Simulation summary

Task: estimate the r²SCAN result for ThCr2Si2-type As$_2$BaRh$_2$.
Answer: G-modulus 41.4 GPa, elastic modulus (E) 106 GPa, Poisson's coefficient ν 0.28, ρ$_{calc}$ 7.65 g/cm3, bulk modulus of elasticity 81.2 GPa and universal elastic anisotropy index 0.61

Q: What does r²SCAN give for triclinic Ag$_3$Al$_4$Ga$_2$ (space group P$\bar{1}$, #2)?
A: The ħω_p (intraband, unscreened) is 7.82 eV, the smallest eigenvalue of the unscreened plasma frequency tensor is 7.19 eV, the lowest plasmon energy is 14.16 eV, the −Re(ε)/Im(ε) at a wavelength of 633 nm is 1.2, the absorptance averaged over the solar spectrum in the opaque limit is 17 % and the luminous transmittance T$_{lum}$ for a 10 nm thin film is 15 %.

Q: What does r²SCAN + SOC give for triclinic Ba$_2$La$_2$O$_{13}$Si$_4$ (space group P$\bar{1}$, #2)?
A: The valence-band spin-splitting energy is 0.00 meV, the VB spin-splitting coefficient α is 0.00 eV Å, the conduction-band spin splitting Δ$_c$ is 0.00 meV and the spin-splitting strength α in the conduction band is 0.00 eV Å.

Q: What does r²SCAN + SOC give for tetragonal Al$_2$BaSe$_4$ (space group I422, #97)?
A: The r2SCAN E$_g$ w/ SOC is 3.57 eV.

Q: What does r²SCAN give for orthorhombic GaIn$_2$Rh$_3$ (space group Cmmm, #65)?
A: The enthalpy of formation is -0.56 eV/atom.

Task: estimate the r²SCAN result for cubic Pt$_3$Rh (space group Pm$\bar{3}$m, #221).
Answer: number of electrons in occupied 4d states per Rh atom 8.2, band center ε_4d − E$_F$ of occupied Rh states -2.60 eV, number of electrons in occupied 5d states per Pt atom 8.9 and band center ε_5d − E$_F$ of occupied Pt states -3.61 eV

Task: estimate the r²SCAN result for hexagonal Au$_2$Ga$_3$Mg$_3$Rh (space group P$\bar{6}$2m, #189).
Answer: ⟨q$_{Bader}$⟩(Mg) 1.61 e, ⟨q$_{Bader}$⟩(Rh) -1.41 e, ⟨q$_{Bader}$⟩(Au) -1.76 e and ⟨q$_{Bader}$⟩(Ga) 0.03 e

Task: estimate the HSE result for orthorhombic Cl$_3$FFeTl$_2$ (space group Immm, #71).
Answer: theoretical E$_{gap}$ 2.75 eV